Simulation summary

HSE06@PBE gives Li4CaB2O6 (space group Pnnm) (+3% biaxial strain in the (100) plane) a computed smallest direct gap of 6.202 eV.
PBE+D3(BJ) gives ordered AlTe0.25Se0.25S0.5 (space group P3m1) (+1% axial strain in the [11-20] direction) a lattice constant a of 3.729 Å, a lattice constant c of 16.11 Å, a density of 3.220 g/cm³, a mean distance to the nearest neighbour of 2.439 Å, a shortest distance from S to its first shell of neighbours of 2.363 Å and a longest distance from S to its first shell of neighbours of 2.374 Å.
r²SCAN predicts that BiAg2Ni6Sb (space group Pmm2) has a formation energy of 0.27 eV per atom.
AM05 predicts that TiMo3Ge8 (space group Pm) (-3% uniaxial strain along [100]) has a density of states within about 0.4 eV of the Fermi level of 0.375 states/eV per atom.
GGA-PBE predicts that C2Si (space group P3m1) has a static dielectric constant of 9.2.
r2SCAN+D3(BJ) gives Mo3TaS5Te3 (space group Pm) (+0.8% axial strain in the [100] direction) a longest distance from S to its first shell of neighbours of 2.461 Å.
r²SCAN gives Ge2SSe (space group P4/mmm) a density of 5.071 g/cm³, a mean distance to the nearest neighbour of 2.758 Å, a lattice constant a of 3.901 Å, a lattice constant c of 5.515 Å and a mean distance from the Ge site to its 6 nearest neighbours of 2.758 Å.
LDA gives Ga3SeS2 (space group C2/m) ((010) in-plane biaxial strain of -0.8%) an electron effective mass of 0.14 electron masses.
EAM (force field) predicts that Al5NiW2 (space group P4/mmm) has a volume of 16.1 Å³ per atom.
LDA gives Ti2HfCN2 (space group I4mm) (remark: doubtful: it includes the strain energy of another functional's geometry) a formation energy of -1.77 eV per atom.
GGA-PBE predicts that Pd3CoGe2Si2 (space group Pm) has a density of 8.038 g/cm³, a mean distance to the nearest neighbour of 2.409 Å, a lattice constant a of 5.604 Å, a lattice constant b of 3.435 Å, a lattice constant c of 6.220 Å and a β of the conventional cell of 90.11 °.
LDA gives Ni6SbTe2 (space group I4mm) ((110) in-plane biaxial strain of +1%) a lattice constant a of 3.730 Å, a lattice constant c of 18.86 Å, a density of 9.231 g/cm³, a mean distance to the nearest neighbour of 2.508 Å, a shortest distance from Te to its first shell of neighbours of 2.457 Å and a longest distance from Te to its first shell of neighbours of 2.668 Å.
GGA-PBEsol gives ordered Al0.75Ga0.25As (space group P-43m) a density of 4.100 g/cm³, a mean distance to the nearest neighbour of 2.455 Å, a lattice constant a of 5.671 Å and a mean distance from the As site to its 4 nearest neighbours of 2.456 Å.
GFN1-xTB (tight binding) predicts that ordered NiSi0.75Ge0.25 (space group Pm) (+3% axial strain in the [100] direction) (remark: doubtful: it relaxed to a cell whose proportions differ from the given one's by over 8%) has an energy relative to the unstrained cell of 2.773 meV/atom and a uniaxial stress, positive in tension of 1.859 GPa.
LDA predicts that gamma-CuI (space group F-43m) has a computed band gap of 0.88 eV. When CuI (F-43m) is measured, the band gap is 3.0 eV (approximate).
GGA-PBEsol gives AlGa2N3 (space group P3m1) (+0.8% axial strain in the [0001] direction) a lowest optical phonon at the zone centre (negative if imaginary) of 121.4 cm⁻¹, a mean electronic relative permittivity of 5.427, a long-wavelength refractive index (mean over directions) of 2.330 and a birefringence (extraordinary less ordinary index) of 0.006.
r²SCAN gives ordered NiGe0.5Si0.5 (space group Pmn21) a density of states within about 0.2 eV of the Fermi level of 0.243 states/eV per atom.
GGA-PBEsol predicts that NiMnCoFe (space group Pmmm) (+2% axial strain in the [100] direction) has a computed band gap of 0.00 eV.
r²SCAN gives ordered IrPtGe0.5Si1.5 (space group Pm) (+3% axial strain in the [100] direction) a lattice constant a of 5.646 Å, a lattice constant b of 3.552 Å, a lattice constant c of 6.064 Å, a density of 12.72 g/cm³, a mean distance to the nearest neighbour of 2.414 Å and a shortest distance from Ir to its first shell of neighbours of 2.387 Å.
rev-vdW-DF2 gives BAs (space group P63/mmc) (+4.5% [11-20] uniaxial strain, lateral dimensions fixed) an energy relative to the unstrained cell of 35.34 meV/atom and a uniaxial stress, positive in tension of 13.10 GPa.
GGA-PBEsol gives HfZrO4 (space group Pc) (at 4 GPa) an electron effective mass of 1.34 electron masses.
LDA predicts that HfTiSi4 (space group Amm2) has a density of states within about 0.2 eV of the Fermi level of 0.231 states/eV per atom.
PET-OMat-S (machine-learned potential) gives HfCa4N4 (space group P-1) ((100) in-plane biaxial strain of -2%) a volume of 16.7 Å³ per atom.
MACE-MPA-0 (machine-learned potential) gives ordered Hg0.2Zn0.8S (space group R3m) (-1% axial strain in the [1-100] direction) an energy relative to the unstrained cell of 0.478 meV/atom and a uniaxial stress, positive in tension of -0.711 GPa.
GGA-PBEsol predicts that Mg2GeSiO6 (space group R3) has a computed smallest direct gap of 4.801 eV.
MS2 predicts that AlIr2Mg (space group Fm-3m) (cell parameters taken from MgIr2Si) has a density of states within about 0.2 eV of the Fermi level of 0.281 states/eV per atom and a mean Fermi velocity of 9.352 10⁵ m/s.
GFN1-xTB (tight binding) predicts that CuPt-ordered Ga0.5Al0.5As (space group R3m) (+1.2% axial strain in the [0001] direction) has a lowest optical phonon at the zone centre (negative if imaginary) of 45.32 cm⁻¹.
r²SCAN predicts that CdZn3S2Se2 (space group R3m) (-1.2% biaxial strain in the (11-20) plane) has a lattice constant a of 3.962 Å, a lattice constant c of 38.82 Å, a density of 4.954 g/cm³, a mean distance to the nearest neighbour of 2.380 Å, a shortest distance from S to its first shell of neighbours of 2.312 Å and a longest distance from S to its first shell of neighbours of 2.495 Å.
vdW-DF-cx gives InSc4YN6 (space group Amm2) ((001) in-plane biaxial strain of -1.2%) a computed smallest direct gap of 1.011 eV.
GGA-PBEsol predicts that rutile FeF2 (space group P42/mnm) has a bulk modulus of 112 GPa. In the lab, it shows a bulk modulus of 100 GPa (rutile, single crystal, 298 K, isothermal, high-pressure X-ray diffraction).
GGA-PBE gives a 2D sheet of ordered W0.5Mo0.5Te2 (+1% equibiaxial in-plane strain) a work function of 4.45 eV.
PBE+D3(BJ) predicts that ordered SnI1.5Br1.5 (space group Pm) has a volume of 36.6 Å³ per atom.